Simulation summary

B3LYP-D4/C-PCM predicts that the second transition state in the aqueous cleavage of the Si-P bond of SiH2(OH)-PH2 (a cluster model of phosphorus-doped silicon) by HF2⁻ (3 further explicit waters, etchant at 1 mol/L, associative path; at this point: Si-P breaks and H transfer) has a distance between the central Si and the leaving P of 2.572 Å and a modulus of the imaginary frequency ωi of 382 1/cm.